Simulation summary

crystal; symmetry; method; remark; result
ordered YSc₀.₅Ga₀.₅N₂; Cm; HSEsol; -; calculated direct band gap 2.286 eV
AgAlSSe; R3m; PET-MAD-S 1.6 (machine-learned potential); without LO-TO splitting; highest phonon wavenumber at q = 0 (without LO–TO splitting) 541 cm⁻¹